Compound; Symmetry; System; Method; Remark; Result
ordered Ga₀.₅Al₁.₅O₃; R3; sheared by +2.25% between the [11̄00] and [112̄0] axes; PET-OMat-S+D3(BJ) (machine-learned potential); -; "E_strained − E_unstrained 2.080 meV atom⁻¹; σ_shear 3.275 GPa"
C; -; free-standing 2D crystal, +3% uniaxial strain along the shortest lattice vector, other dimensions fixed; LCBOP (force field); -; "E_strained − E_unstrained 22.51 meV atom⁻¹; uniaxial stress (tension positive) 8.827 N/m"
ordered In₀.₄Al₀.₆P₀.₆As₀.₄; R3m; +0.8% (0001) biaxial strain; GFN1-xTB (tight binding); -; "E_strained − E_unstrained 1.084 meV atom⁻¹; mean biaxial stress (tension positive) 0.965 GPa"
In5GaSb6; Pm; -1.2% uniaxial strain along [010]; PET-OMAD-S (machine-learned potential); -; "E_strained − E_unstrained 0.780 meV atom⁻¹; applied uniaxial stress (σ > 0 for tension) -0.647 GPa"
In₂GaAsSb₂; P3m1; [11̄00] axis strained uniaxially by +1%; GGA-PBE; -; "E_strained − E_unstrained 0.439 meV atom⁻¹; applied uniaxial stress (σ > 0 for tension) 0.528 GPa"
Sb₃N₅; Cmcm; [001] axis strained uniaxially by -1.2%; GGA-PBEsol; -; "E_strained − E_unstrained 1.708 meV atom⁻¹; applied uniaxial stress (σ > 0 for tension) -3.259 GPa"
HfTi3N4; C2/m; +1.5% biaxial strain in the (001) plane; PET-OMat-S (machine-learned potential); -; "E_strained − E_unstrained 6.695 meV atom⁻¹; mean biaxial stress (tension positive) 6.891 GPa"
LiZrNbAg; Pmm2; -1% (100) biaxial strain; GGA-PBE; doubtful; E_strained − E_unstrained 1.717 meV atom⁻¹